Calculated properties

Task: estimate the r2SCAN meta-GGA result for tetragonal La2Ni4IrSb3 (space group #115).
Answer: electrons per atom (filled shells, Ir 5d) 8.1, band centre from the Fermi level (filled shells, Ir 5d) -2.53 eV, electrons per atom (filled shells, Sb 5s) 1.5, band centre from the Fermi level (filled shells, Sb 5s) -10.25 eV, electrons per atom (filled shells, Sb 5p) 3.6 and band centre from the Fermi level (filled shells, Sb 5p) -3.79 eV

Q: What does r²SCAN+rVV10 give for rhombohedral RaSrTe2 (space group #166)?
A: The electrons per atom (filled shells, Te 5s) is 1.9, the band centre from the valence band top (filled shells, Te 5s) is -9.39 eV, the electrons per atom (filled shells, Te 5p) is 5.4 and the band centre from the valence band top (filled shells, Te 5p) is -1.06 eV.

Q: What does r²SCAN+rVV10 give for TmHI2 (space group R3m)?
A: The electrons per atom (filled shells, Tm 5d) is 2.1, the electrons per atom (filled shells, H 1s) is 1.2, the band centre from the valence band top (filled shells, H 1s) is -2.85 eV, the electrons per atom (filled shells, I 5p) is 5.2 and the band centre from the valence band top (filled shells, I 5p) is -2.10 eV.

Task: estimate the r2SCAN meta-GGA result for monoclinic Sc2Mn4Cu3C3 (space group #15).
Answer: electrons per atom (filled shells, Sc 3d) 1.9, band centre from the Fermi level (filled shells, Sc 3d) -2.85 eV, electrons per atom (filled shells, Mn 3d) 5.7, band centre from the Fermi level (filled shells, Mn 3d) -2.80 eV, electrons per atom (filled shells, Cu 3d) 9.7 and band centre from the Fermi level (filled shells, Cu 3d) -3.14 eV

Q: What does r2SCAN meta-GGA give for monoclinic Y3AuSn3 (space group #12)?
A: The electrons per atom (filled shells, Y 4d) is 2.1, the band centre from the Fermi level (filled shells, Y 4d) is -2.08 eV, the electrons per atom (filled shells, Au 5d) is 9.6, the band centre from the Fermi level (filled shells, Au 5d) is -5.37 eV, the electrons per atom (filled shells, Sn 5s) is 1.4 and the band centre from the Fermi level (filled shells, Sn 5s) is -7.82 eV.

Task: estimate the r2SCAN meta-GGA result for tetragonal Y2ZrIn (space group #123).
Answer: electrons per atom (filled shells, Y 4d) 2.1, band centre from the Fermi level (filled shells, Y 4d) -1.43 eV, electrons per atom (filled shells, Zr 4d) 3.0, band centre from the Fermi level (filled shells, Zr 4d) -1.03 eV, electrons per atom (filled shells, In 5s) 1.2 and band centre from the Fermi level (filled shells, In 5s) -5.76 eV

Q: What does r2SCAN meta-GGA give for NaSi17 (space group Fd-3m)?
A: The electrons per atom (filled shells, Si 3p) is 2.8 and the band centre from the Fermi level (filled shells, Si 3p) is -4.14 eV.

Q: What does r²SCAN+rVV10 give for trigonal KUAu2Sb2 (space group #164)?
A: The electrons per atom (filled shells, K 3p) is 6.0, the band centre from the Fermi level (filled shells, K 3p) is -14.73 eV, the electrons per atom (filled shells, U 6d) is 2.5, the band centre from the Fermi level (filled shells, U 6d) is -3.33 eV, the electrons per atom (filled shells, U 5f) is 3.1 and the band centre from the Fermi level (filled shells, U 5f) is -0.54 eV.

Q: What does r²SCAN+rVV10 give for C7H5Cl2N3 (space group P-1)?
A: The electrons per atom (filled shells, Cl 3p) is 5.0 and the band centre from the valence band top (filled shells, Cl 3p) is -3.34 eV.

Q: What does r²SCAN+U give for orthorhombic Co3B7O13Br (space group #22)?
A: The electrons per atom (filled shells, Br 4p) is 5.6 and the band centre from the valence band top (filled shells, Br 4p) is -1.31 eV.

Task: estimate the r2SCAN meta-GGA result for monoclinic La2NiAuZn (space group #11).
Answer: electrons per atom (filled shells, La 5d) 2.4, band centre from the Fermi level (filled shells, La 5d) -2.10 eV, electrons per atom (filled shells, La 4f) 0.2, band centre from the Fermi level (filled shells, La 4f) -1.71 eV, electrons per atom (filled shells, Ni 3d) 8.9 and band centre from the Fermi level (filled shells, Ni 3d) -1.91 eV

Task: estimate the r2SCAN meta-GGA result for K3EuGe3O8(OH)2 (space group Pnma).
Answer: electrons per atom (filled shells, Ge 4s) 0.6, band centre from the valence band top (filled shells, Ge 4s) -7.34 eV, electrons per atom (filled shells, Ge 4p) 1.0, band centre from the valence band top (filled shells, Ge 4p) -4.19 eV, electrons per atom (filled shells, O 2p) 5.0 and band centre from the valence band top (filled shells, O 2p) -2.56 eV

Task: estimate the r²SCAN+U result for Cu2Fe3P6TeO24 (space group P1).
Answer: electrons per atom (filled shells, Cu 3d) 9.5, band centre from the valence band top (filled shells, Cu 3d) -2.73 eV, electrons per atom (filled shells, Fe 3d) 5.6, band centre from the valence band top (filled shells, Fe 3d) -7.33 eV, electrons per atom (filled shells, P 3p) 1.0 and band centre from the valence band top (filled shells, P 3p) -6.83 eV

Task: estimate the r2SCAN meta-GGA result for tetragonal Y3ScIr4 (space group #123).
Answer: electrons per atom (filled shells, Y 4d) 2.1, band centre from the Fermi level (filled shells, Y 4d) -2.86 eV, electrons per atom (filled shells, Sc 3d) 1.8, band centre from the Fermi level (filled shells, Sc 3d) -2.80 eV, electrons per atom (filled shells, Ir 5d) 8.1 and band centre from the Fermi level (filled shells, Ir 5d) -2.62 eV

Task: estimate the r2SCAN meta-GGA result for TlAlO2 (space group Fd-3m).
Answer: electrons per atom (filled shells, O 2p) 5.2 and band centre from the valence band top (filled shells, O 2p) -1.96 eV

Q: What does r2SCAN meta-GGA give for monoclinic Rb3Pm2ErO6 (space group #12)?
A: The electrons per atom (filled shells, O 2p) is 5.0 and the band centre from the valence band top (filled shells, O 2p) is -0.97 eV.